Simulation summary

Compound	Symmetry	Functional	Calculated band gap [eV]
Cs2PbBr6	No. 225	HSEsol	1.36